r2SCAN+rVV10 run on OH-terminated amorphous Al₂O₃ (7.2 OH nm⁻²), reaction O-H* + Ru(EtCp)2 → O-Ru(EtCp)* + EtCpH (Ru(EtCp)2 = bis(ethylcyclopentadienyl)ruthenium) at a full inhibitor layer of acetic acid (bound by AcOH + OH* → C2H3O2* + H2O; 5.4 per nm²), less one molecule per cell,, 1.11 nm² of surface per supercell (remark: not checked against measurements; from a constrained structure, not a true saddle; one patch of a glass that a learned potential made; the reference layer relaxed to a lower form; the slab has a lower form) finished: ETS relative to the separated reactants = 1.72 eV, activation barrier from the adsorbed state = 2.57 eV, ΔETS = ETS(with inhibitor) − ETS(without inhibitor), best site on each surface = 0.85 eV
r2SCAN on r2SCAN+rVV10 geometries run on FSG (SiOF) with 7 at.% F (modeled as Si₃₆F₈O₆₈), reaction Si-F + H2 → Si-H + HF of one molecule with one Si-F bond, for one 1.59 Å bond picked to give a low-energy transition state, where F bonded to 1 Si is displaced from a four-coordinate Si (F at 1.59 Å, O at 1.61, 1.61 and 1.61 Å) (remark: barely checked against measurements; the glass is a bond-switching model; probably about 0.2 eV too low, to judge by coupled cluster on molecules) finished: TS energy (relative to the isolated molecule and bare glass) = 2.58 eV, energy barrier relative to the most stable pre-reaction complex at the bond = 2.60 eV
ωB97M-V//r2SCAN+rVV10 run on OH-terminated amorphous SiO₂ (4.1 OH nm⁻²), reaction Mo(CO)6 → Mo(CO)5* + CO at a full inhibitor layer of pivalic acid (bound by tBuCOOH + OH* → C5H9O2* + H2O; 2.8 per nm²), less one molecule per cell,, 1.45 nm² of surface per supercell (remark: not checked against measurements; one patch of a glass that a learned potential made; the slab has a lower form) finished: ETS relative to the separated reactants = 0.59 eV, activation barrier from the adsorbed state = 1.31 eV, ΔETS = ETS(with inhibitor) − ETS(without inhibitor), best site on each surface = 0.37 eV, reaction energy from the separated reactants to the adsorbed products = 0.16 eV, reaction energy including product desorption, relative to the separated reactants = 0.43 eV
r2SCAN+rVV10 run on amorphous Ta2O5 with 4.7 OH per nm², reaction O-H* + Ru(EtCp)2 → O-Ru(EtCp)* + EtCpH (Ru(EtCp)2 = bis(ethylcyclopentadienyl)ruthenium) at a full inhibitor layer of aniline (bound by aniline + OH* → C6H6N* + H2O; 3.9 per nm²), less one molecule per cell,, 1.27 nm² cell (remark: not checked against measurements; from a constrained structure, not a true saddle; one patch of a glass that a learned potential made; the slab has a lower form) finished: ETS relative to the separated reactants = 0.35 eV, ΔETS = ETS(with inhibitor) − ETS(without inhibitor), best site on each surface = 0.22 eV
r2SCAN+rVV10 run on clean Ru(0001) surface, reaction Ru(EtCp)(dmpd) → C14H19Ru* + H* (by C-H scission; Ru(EtCp)(dmpd) = (2,4-dimethylpentadienyl)(ethylcyclopentadienyl)ruthenium) at a full inhibitor layer of (dimethylamino)trimethylsilane (bound by SiMe3(NMe2) → SiC5H14N* + ½ H2; 1.9 per nm²), 1.57 nm² of surface per supercell (remark: not checked against measurements; the inhibitors move aside, over an unknown barrier) finished: ETS relative to the separated reactants = 0.40 eV, activation barrier from the adsorbed state = 1.10 eV, ΔETS = ETS(with inhibitor) − ETS(without inhibitor), best site on each surface = 2.05 eV, reaction energy from the separated reactants to the adsorbed products = -1.01 eV
r2SCAN+rVV10 run on clean W(110) surface, reaction [C2H3O2]* + HfCp2Cl2 → Cl* + [C2H3O2]Hf(C5H5)2Cl* (HfCp2Cl2 = dichlorobis(cyclopentadienyl)hafnium) at a full inhibitor layer of acetic acid (bound by AcOH → C2H3O2* + ½ H2; 7.4 per nm²), 1.48 nm² of surface per supercell (remark: not checked against measurements; from a constrained structure, not a true saddle) finished: ETS relative to the separated reactants = 4.89 eV, activation barrier from the adsorbed state = 5.45 eV
optB88-vdW//r2SCAN+rVV10 run on clean Cu(111) surface, reaction Hf(NMe2)4 → C8H23HfN4* + H* (by C-H scission; Hf(NMe2)4 = tetrakis(dimethylamido)hafnium) at a full inhibitor layer of butanethiol (bound by BuSH → C4H9S* + ½ H2; 6.1 per nm²), less one molecule per cell,, 1.48 nm² of surface per supercell (remark: not checked against measurements; a higher saddle may lie on the way) finished: ETS relative to the separated reactants = 1.90 eV, activation barrier from the adsorbed state = 2.83 eV
HSE06-D3(BJ)//r2SCAN+rVV10 run on OH-terminated amorphous TiO₂ (4.1 OH nm⁻²), reaction O-[C4H12NSi]* + MoCl5 → O-MoCl4* + [C4H12NSi]Cl* at a full inhibitor layer of bis(dimethylamino)dimethylsilane (bound by SiMe2(NMe2)2 + H* → SiC4H12N* + C2H7N; 2.0 per nm²), 1.46 nm² of surface per supercell (remark: not checked against measurements; one patch of a glass that a learned potential made) finished: ETS relative to the separated reactants = -0.05 eV, reaction energy from the separated reactants to the adsorbed products = -1.14 eV
optB88-vdW//r2SCAN+rVV10 run on bare TiN(100) slab, reaction RuCp2 → C10H9Ru* + H* (by C-H scission, on the surface's metal atoms; RuCp2 = bis(cyclopentadienyl)ruthenium) at a full inhibitor layer of pyridine (bound by pyridine → C5H4N* + ½ H2; 4.5 per nm²), 1.78 nm² of surface per supercell (remark: not checked against measurements; from a constrained structure, not a true saddle; other bonds change too) finished: ETS relative to the separated reactants = 4.00 eV, activation barrier from the adsorbed state = 4.74 eV, ΔETS = ETS(with inhibitor) − ETS(without inhibitor), best site on each surface = 3.33 eV
r2SCAN+rVV10 run on bare Mo(110), reaction Hf(NMe2)4 → Hf(NMe2)3* + NMe2* (Hf(NMe2)4 = tetrakis(dimethylamido)hafnium) at a full inhibitor layer of butanal (bound by butanal → C4H7O* + ½ H2; 5.9 per nm²), 1.54 nm² cell (remark: not checked against measurements; from a constrained structure, not a true saddle) finished: ETS relative to the separated reactants = 5.09 eV, activation barrier from the adsorbed state = 5.70 eV, ΔETS = ETS(with inhibitor) − ETS(without inhibitor), best site on each surface = 8.29 eV
r2SCAN+rVV10 run on phosphosilicate glass with one P to eight Si (modelled as Si32P4O74), reaction P-O + H2O → P-OH + H-O of one molecule with one P-O bond, at one 1.56 Å bond picked for a low transition state, with the attacked P bonded to 4 O, and the leaving O to 1 P and 1 Si at an angle of 153° to the bond (remark: barely checked against measurements; the glass is a bond-switching model; other bonds change too; probably about 0.2 eV too low, to judge by coupled cluster on molecules; the highest of 2 saddles; the H passes by way of another atom; a higher saddle may lie on the way) finished: TS energy (relative to the isolated molecule and bare glass) = 0.78 eV, energy barrier relative to the most stable pre-reaction complex at the bond = 1.36 eV
r2SCAN on r2SCAN+rVV10 geometries run on hydrogenated a-Si containing 10 atomic percent hydrogen (represented by H₁₂Si₁₀₈), reaction Si-H + HF → Si-F + H2 of one molecule with one Si-H bond, at one representative 1.5 Å bond, attacked Si with bond lengths Si–H 1.50 Å and Si–Si 2.30, 2.30 and 2.36 Å, leaving H bonded to 1 Si (remark: barely checked against measurements; a learned potential made the glass; some cells of the glass have a lower form; probably about 0.2 eV too low, to judge by coupled cluster on molecules) finished: TS energy (relative to the isolated molecule and bare glass) = 1.34 eV
ωB97M-V//r2SCAN+rVV10 run on hydroxylated (-111) surface of monoclinic ZrO₂, with 4.5 bridging OH groups per nm², reaction BuPO3H2 → O2P(OH)Bu* + H* (by O-H scission; BuPO3H2 = butylphosphonic acid), 1.33 nm² of surface per supercell (remark: r2SCAN+rVV10 missed its lab check on barriers; a lower path may exist) finished: ETS relative to the separated reactants = -2.43 eV
optB88-vdW//r2SCAN+rVV10 run on Mo native oxide, modeled as a-MoO₃ with 4.1 OH/nm², reaction O-H* + HfCl4 → O-HfCl3* + HCl at a full inhibitor layer of butanethiol (bound by BuSH + OH* → C4H9S* + H2O; 4.1 per nm²), less one molecule per cell,, 1.46 nm² of surface per supercell (remark: not checked against measurements; from a constrained structure, not a true saddle; one patch of a glass that a learned potential made; the products lie above the transition state) finished: ETS relative to the separated reactants = -0.83 eV, ΔETS = ETS(with inhibitor) − ETS(without inhibitor), best site on each surface = -0.17 eV
rev-vdW-DF2//r2SCAN+rVV10 run on amorphous Si₃N₄ with surface densities of 4.3 NH₂ and 4.3 NH per nm², reaction RuO4 → RuO4* (in which the surface's Si-N bond parts) at a full inhibitor layer of trichloro(propyl)silane (bound by Si(nPr)Cl3 + H* → SiC3H7Cl2* + HCl; 2.6 per nm²), less one molecule per cell,, 1.16 nm² of surface per supercell (remark: not checked against measurements; a structure isn't fully relaxed; from a constrained structure, not a true saddle; its edge-sharing tetrahedra may be unusually reactive; its electronic state is in doubt; one patch of a glass that a learned potential made; the slab has a lower form) finished: ETS relative to the separated reactants = 3.10 eV, activation barrier from the adsorbed state = 3.51 eV, ΔETS = ETS(with inhibitor) − ETS(without inhibitor), best site on each surface = 2.77 eV
PBE0-D3(BJ) on r2SCAN+rVV10 geometries run on amorphous organosilica (SiCOH) with a quarter of its siloxane linkages replaced by Si-CH₂-Si (represented by Si₃₂C₁₆O₄₈H₃₂), reaction Si-C + NH3 → Si-NH2 + H-C of one molecule with one Si-C bond, one bond chosen as representative, 1.87 Å long, coordination 2 O + 2 C at the attacked Si and 2 H + 2 Si at the leaving C, angles to the bond at that C 109°, 110°, 111° (remark: barely checked against measurements; the glass is a bond-switching model; probably about 0.2 eV too low, to judge by coupled cluster on molecules) finished: TS energy (relative to the isolated molecule and bare glass) = 2.32 eV, energy barrier relative to the most stable pre-reaction complex at the bond = 2.75 eV
r2SCAN on r2SCAN+rVV10 geometries run on glassy TiSi₂O₆, reaction Ti-O + H2O → Ti-OH + H-O of one molecule with one Ti-O bond, at one 2.18 Å bond selected for low transition-state and product energies, attacked Ti coordinated by 6 O, leaving O by 3 Ti, Ti–O–Ti angles of 92° and 98° to the breaking bond (remark: barely checked against measurements; a learned potential made the glass; other bonds change too; probably about 0.2 eV too low, to judge by coupled cluster on molecules; the search is unsure in glasses with a metal) finished: TS energy (relative to the isolated molecule and bare glass) = -0.37 eV, energy barrier relative to the most stable pre-reaction complex at the bond = 0.51 eV
ωB97M-V//r2SCAN+rVV10 run on OH-terminated amorphous HfO₂ (6.7 OH nm⁻²), reaction O-H* + Hf(NEtMe)4 → O-Hf(NEtMe)3* + HNEtMe (Hf(NEtMe)4 = tetrakis(ethylmethylamido)hafnium) at a full inhibitor layer of aniline (bound by aniline + OH* → C6H6N* + H2O; 4.2 per nm²), less one molecule per cell,, 1.19 nm² of surface per supercell (remark: not checked against measurements; a surface atom is drawn up, over an unknown barrier; an unconfirmed saddle; one patch of a glass that a learned potential made) finished: ETS relative to the separated reactants = 0.29 eV, ΔETS = ETS(with inhibitor) − ETS(without inhibitor), best site on each surface = 2.54 eV
rev-vdW-DF2 on r2SCAN+rVV10 geometries run on Si₄₄N₆₂H₂₆ supercell representing amorphous SiN:H with 20 at% H, reaction Si-H + CH3OH → Si-OCH3 + H2 of one molecule with one Si-H bond, single site chosen for low TS energy, bond length: 1.47 Å, attacked Si coordination: 1 H + 3 N, leaving H coordination: 1 Si (remark: barely checked against measurements; the glass is a bond-switching model; probably about 0.2 eV too low, to judge by coupled cluster on molecules) finished: TS energy (relative to the isolated molecule and bare glass) = 0.99 eV, energy barrier relative to the most stable pre-reaction complex at the bond = 1.92 eV
HSE06-D3(BJ)//r2SCAN+rVV10 run on OH-terminated amorphous InGaZnO₄ (6.9 OH nm⁻²), reaction O-[C3H9Si]* + HfCl4 → O-HfCl3* + [C3H9Si]Cl at a full inhibitor layer of (dimethylamino)trimethylsilane (bound by SiMe3(NMe2) + H* → SiC3H9* + C2H7N; 3.4 per nm²), less one molecule per cell,, 1.16 nm² of surface per supercell (remark: not checked against measurements; one patch of a glass that a learned potential made; the slab has a lower form) finished: ETS relative to the separated reactants = 0.45 eV, activation barrier from the adsorbed state = 1.11 eV, reaction energy from the separated reactants to the adsorbed products = -1.17 eV
rev-vdW-DF2 on r2SCAN+rVV10 geometries run on a-SiBCN containing 8 at.% H (Si₂₈B₂₄N₅₄C₈H₁₀ cell), reaction B-C + H2O → B-OH + H-C of one molecule with one B-C bond, attack on B (linked to 2 N, 1 C) with C leaving (linked to 1 B, 3 Si, at 102°/110°/132° to the breaking bond), for one representative linkage of 1.61 Å (remark: barely checked against measurements; the glass is a bond-switching model; other bonds change too; this glass's gap and easiest reactions may be those of defects; probably about 0.2 eV too low, to judge by coupled cluster on molecules; a higher saddle may lie on the way) finished: TS energy (relative to the isolated molecule and bare glass) = 0.92 eV, energy barrier relative to the most stable pre-reaction complex at the bond = 1.55 eV
rev-vdW-DF2//r2SCAN+rVV10 run on bare C54-TiSi2(001), reaction [C4H12NSi]* + Hf(NMe2)4 → NMe2* + [C4H12NSi]Hf(NMe2)3* (Hf(NMe2)4 = tetrakis(dimethylamido)hafnium) at a full inhibitor layer of bis(dimethylamino)dimethylsilane (bound by SiMe2(NMe2)2 → SiC4H12N* + C2H6N*; 1.3 per nm²), 1.57 nm² cell (remark: not checked against measurements; from a constrained structure, not a true saddle; other bonds change too; the slab has a lower form) finished: ETS relative to the separated reactants = 3.09 eV, activation barrier from the adsorbed state = 3.70 eV
PBE0-D3(BJ) on r2SCAN+rVV10 geometries run on a-SiOCN containing 11 at.% H (Si₄₀O₄₀N₁₈C₁₀H₁₄ cell), reaction Si-O + HF → Si-F + H-O of one molecule with one Si-O bond, minimum over the sampled bonds of this type (remark: barely checked against measurements; the glass is a bond-switching model; probably about 0.2 eV too low, to judge by coupled cluster on molecules) finished: TS energy (relative to the isolated molecule and bare glass) = 0.25 eV
optB88-vdW//r2SCAN+rVV10 run on 4H-SiC(0001) with each outermost Si atom capped by a single OH, reaction O-H* + MoOCl4 → O-MoCl4(OH)*, 0.98 nm² of surface per supercell (remark: r2SCAN+rVV10 missed its lab check on barriers; a lower path may exist; on the hexagonally stacked one of this polytype's two terraces) finished: ETS relative to the separated reactants = 0.65 eV